When an O atom (neighbours Zn at 1.86 Å (which has 4 O), Ga at 1.89 Å (5 O), Ga at 1.92 Å (5 O)) in amorphous Ga-Zn-O with Ga:Zn = 2:1 (defect-free, quenched sample 5) is calculated with HSE06 ΔSCF on r2SCAN geometries (remark: not checked against measurements; a learned potential made the glass), the XPS chemical shift ΔE_b of the O 1s level relative to its mean in the defect-free film is -0.29 eV.
We ran PBEsol on r2SCAN geometries on dissolved Ru in ScAl (Pm-3m) (rich limits set by the pure elements or spontaneous vacancies, ignoring other compounds) (remark: the same calculation in r2SCAN missed its lab check; may not be converged with the cell's size; this route is in doubt) and found that its activation energy for Sc-vacancy-mediated diffusion at equilibrium under Sc-rich conditions, referenced to the most stable site is 4.69 eV and its Al-rich equilibrium activation enthalpy of diffusion via V_Sc, with its most stable site as the zero of energy is 1.89 eV.
When a Mn_{Ga}-Li_{Ga} pair in α-gallium(III) nitride (charge 0, Cs symmetry, local vibrational mode: the highest of 7, mostly of atoms other than the defect's Li) is calculated with PBEsol at r2SCAN's lattice, the harmonic wavenumber ν̃ is 787 cm^-1.
When the aqueous conversion of [Ru(H2PO4)(OH)3(H2O)2] (octahedral, triplet, ligand bound by 1 phosphoryl O, protonated at phosphoryl O ×2) to [Ru(H2PO4)(OH)3(H2O)2] (octahedral, singlet, ligand bound by 1 phosphoryl O, protonated at phosphoryl O ×2) (ligand, in any protonation state: phosphate) is calculated with r2SCAN-D4/SMD//B3LYP-D4 with no outer waters (remark: not checked against measurements), the ΔG⦵ at 25 °C is 40.6 kJ mol⁻¹.
We ran r2SCAN+rVV10 on r2SCAN geometries on an Co atom inserted into amorphous Zn2SiO4 (charge +1, Fermi level at mid-gap, mean over cells' lowest sites) (remark: not checked against measurements; a learned potential made the glass; charge or spin leaves the guest in some cells) and found that its heat of solution relative to bulk Co is 0.24 eV and its solution energy relative to a free cobalt atom is -4.65 eV.
When a Ga atom (bonded to 4 O; to 5 O without the defect; 2.35 Å from the defect) at interstitial H (charge -1; as a hydroxyl; nearest metals Ga at 2.4 Å, Ga at 2.4 Å, Ga at 2.5 Å, Ga at 2.7 Å and In at 2.9 Å) in amorphous In-Ga-O with In:Ga = 1:2 is calculated with HSE06 on r2SCAN geometries (remark: such values missed their lab check; a learned potential made the glass; metals trap two of the electrons, and in HSE06 such forms are almost never as stable as charge +1; includes a lasting rearrangement of the glass), the ⁷¹Ga C_Q is -23.6 MHz.
When the reaction Zr* + 4 F* + 3 CH3COOH(g) → ZrF(CH3COO)3(g) + 3 HF(g) at the added Zr atom (originally bonded to 6 F) on β-ZrF4(100) with one extra ZrF4 unit (1.54 nm² cell) is calculated with rev-vdW-DF2//r2SCAN+rVV10 (remark: r2SCAN+rVV10 missed its lab check on which materials etch), the overall reaction energy per removed atom is 1.76 eV.
When a S_{C}-Al_{C} pair in cubic diamond (carbon) (charge 0, spin 1/2, about Cs symmetry, nucleus: C with 4 C at 1.53 to 1.55 Å, 3.02 Å from the atom with the most spin, mean of 2 alike) is calculated with DD-PBE0 on HSE06 geometries, the isotropic ¹³C hyperfine coupling constant is 14.8 MHz, the b(¹³C) (where A∥ = a + 2b) is 0.65 MHz and the site spin magnetisation (Voronoi-cell integration) is 0.005 electrons.
We ran PBEsol ΔSCF on r2SCAN+rVV10 geometries on a Ga atom (in CH3Ga; bonded to C, and to 4 O of the surface) of the adsorbed product of the step O-H* + O-GaMe2* → (O)2GaMe* + CH4 (earlier: GaMe3 binds at O-H and loses Me as CH4) on β-phase Ga2O3 (010) facet with a hydroxyl layer of 5.8 terminally bound and 5.8 bridge-bonded OH per nm² (coverage 0.73 per nm²) (remark: its lab check passed, but had no case like this; the product may have lower forms) and found that its Ga 2p3/2 BE shift from the substrate signal is -0.29 eV.
We ran optB86b-vdW on a bilayer of MoSiGeN4 (N-Si-N-Mo-N-Ge-N from the bottom) on WSi2N4 sliding from AbBcBbA BaAcAaB to AbBcBbA CbBaBbC stacking (sites lettered from the bottom, anions in capitals, strained to a common lattice) (remark: not checked against measurements; this method probably binds layers somewhat too strongly) and found that its interlayer binding energy (in AbBcBbA BaAcAaB stacking) is 29.97 meV/Å², its sliding barrier (out of AbBcBbA BaAcAaB stacking) is 43.44 meV per unit cell, its sliding barrier per area (out of AbBcBbA BaAcAaB stacking) is 5.844 meV/Å² and its sliding barrier (out of AbBcBbA CbBaBbC stacking) is 0.56 meV per unit cell.
When amorphous InGaZnO4 containing an H_i defect (mean over 9 sites with 1 In + 1 Zn around the site) is calculated with HSE06 hybrid DFT (remark: a learned potential made the glass; not checked against measurements; in r2SCAN it would probably ionise first at some sites), the smallest activation energy for an elementary H jump between metal cations, charge state -1 is 0.89 eV.
When an O vacancy with 2 N in place of 2 O beside it near the interface of amorphous Al2O3 on amorphous SiO2 (0.6 Å into the amorphous Al2O3 from interface 1) is calculated with HSE06 hybrid DFT (remark: one site in one model; involves a charge at which two N have bonded as N2 or its anion; the defect moves or rebonds away from this site; includes a wider rearrangement of the stack; an unsure charge correction; this method missed its lab check), the Fermi level above the amorphous Al2O3 VBM at which charge states +3 and 0 have equal formation energy is 1.72 eV.
We ran HSE06 + transition-state theory with a kT/h prefactor on a Si dangling bond (backed by three O) near the interface of SiO2 on Si(001) (model 4) (3.8 Å into the amorphous SiO2 from interface 1, total charge +1, reaction: Si-H + H on an anion → bare Si + H2) (remark: one path at one site in one model; the bonds that change differ from those named; this method missed its lab check) and found that its base-10 logarithm of the reverse rate constant (s⁻¹) including zero-point energy at 125 °C is 2.0 and its base-10 logarithm of the reverse rate constant (s⁻¹) including zero-point energy at 400 °C is 6.7.
When a Sc_{Hf}-C_{O} pair in HZO (Pc, No. 7) (polar orthorhombic phase, Hf and Zr in alternate (001) planes, charge -1, at a 3-fold site of O, C1 symmetry, atom: the defect's C, with 1 O, 2 Zr, 1 Hf and 1 Sc as neighbours) is calculated with r2SCAN meta-GGA, the largest eigenvalue of the on-site force-constant matrix (all other atoms held fixed) is 22.5 eV/Å², the middle eigenvalue of the on-site force-constant matrix with all other atoms held fixed is 18.0 eV/Å² and the lowest eigenvalue of the single-atom Hessian (all other atoms frozen) is 10.5 eV/Å².
When Sr4Ti3O10 in the Ruddlesden-Popper structure with 1 substitutional Ba on the Sr sublattice per 2-formula-unit cell (stress-free, space group Amm2, the ideal Ruddlesden-Popper cell's axes a ≤ b) is calculated with PBEsol on r2SCAN+rVV10 geometries (remark: not checked against measurements), the ⟨Z*_aa⟩ of Sr is 2.46 e, the mean Born charge of strontium in the b direction is 2.46 e, the Born effective charge along c averaged over all Sr ions is 2.73 e, the ⟨Z*_aa⟩ of Ba is 2.78 e, the mean Born charge of barium in the b direction is 2.78 e and the Born effective charge along c averaged over all Ba ions is 2.40 e.
When the etch step (*Ge)SiH2(OH) → *GeH + SiH(OH)(g) (SiH(OH) leaving) on Ge(111):H (1 H per top Ge) (1.25 nm² cell) is calculated with rev-vdW-DF2//r2SCAN+rVV10 (remark: r2SCAN+rVV10 missed its lab check on desorption), the energy of reaction to form the isolated products is 2.29 eV.
We ran optB86b-vdW on r2SCAN geometries on Mn interstitial migration in molybdenum disilicide (I4/mmm, No. 139) (remark: not checked against measurements; a lower path may be missing) and found that its migration barrier within the (001) plane is 2.06 eV.
We ran RPBE on r2SCAN geometries on the point defect Ir_{Si} in nickel disilicide (Fm-3m, No. 225) (remark: not checked against measurements; may not be converged with the cell's size) and found that its solution energy of Ir relative to bulk Ir and bulk Si is -0.43 eV.
When interstitial O near the interface of amorphous HfO2 on amorphous InGaZn4O7 (4.0 Å into the amorphous InGaZn4O7 from interface 2, bonded to 1 O at charge +2, bonded to 4 Zn at charge -2) is calculated with HSE06 hybrid DFT (remark: one site in one model; the glass itself may hold the carrier; this method missed its lab check), the Fermi level above the amorphous InGaZn4O7 VBM at which charge states 0 and -2 have equal formation energy is 1.80 eV, the trap level (0/-2) below E_C of a-InGaZn4O7 is 0.67 eV, the Fermi level above the amorphous HfO2 VBM at which charge states 0 and -2 have equal formation energy is 1.83 eV and the trap level (0/-2) below E_C of a-HfO2 is 3.72 eV.
When the reaction Rh(CH2CHCH2)(CO)2* → Rh(CH2CHCH2)(CO)* + CO* on Si-terminated MnP-type RhSi(011) (axes b < a < c) precovered with 20.2 Rh per nm² (1.58 nm² cell) is calculated with rev-vdW-DF2 (remark: this method missed its lab check on clean surfaces' barriers; the surface itself rearranges), the transition-state energy referenced to the vapour-phase reactant is -4.40 eV.
We ran LAK on r2SCAN geometries on an O atom (bonded to 1 In and 2 Ga; 3.16 Å from the defect) at an O vacancy holding one H (charge +1; as H on metal; the missing O was bonded to 1 In, 1 Ga and 1 Zn; nearest metals Ga at 1.9 Å, In at 2.1 Å, Zn at 2.2 Å, Ga at 3.5 Å and Zn at 3.6 Å) in amorphous multicomponent oxide with In, Ga and Zn cations in a mole ratio of 1:4:1 (remark: such values missed their lab check; a learned potential made the glass) and found that its nuclear quadrupole coupling constant C_Q of ¹⁷O is 4.41 MHz.
When a freestanding ZrO2 membrane with (101) faces and 8 cation layers, derived from the polar oIII polymorph (Pca2_1) (polar axis c, with 1 HCl taken up on each face per 37 Å² cell, faces named by its polarization as cut) is calculated with LDA on r2SCAN+rVV10 geometries (remark: not checked against measurements; the film left that phase as it relaxed, and what it became depends on the search; sensitive to the arrangement of H), the vacuum level offset ΔE_vac (positive polar face minus negative polar face) is 0.07 eV.
We ran r2SCAN meta-GGA on heavily cadmium-doped BAs (F-43m, 2.3×10²¹ dopant atoms/cm³ on 6.25% of the boron sites) (periodic array of neutral dopants, at the undoped r2SCAN lattice, no spin-orbit coupling) (remark: not checked against measurements) and found that its doping-induced shift of the lowest sublevel of the split valence band edge is -1.148 eV, its spectral weight of the lowest sublevel of the split valence band edge is 25 %, its doping-induced shift of the second-lowest VBM-derived level is 0.549 eV and its second-lowest-sublevel spectral weight of the split valence band edge E_v is 68 %.
We ran RPBE ΔSCF on r2SCAN+rVV10 geometries on a surface Al atom (bonded to 7 Al, and to C of the adsorbate; 0.2 Å above the adsorbate-free surface's top heavy atom) beside the adsorbed product of the step OMe* → H2C=O* + H* (earlier: OMe is adsorbed alone) on uncovered (111) face of aluminum (coverage 0.91 per nm²) (remark: its lab check passed, but had no case like this; the product may have lower forms) and found that its binding energy of the Al 2p3/2 photoemission line (zero at the Fermi level, calibrated using one measured line) is 72.71 eV and its Al 2p3/2 BE shift from the substrate signal is 0.07 eV.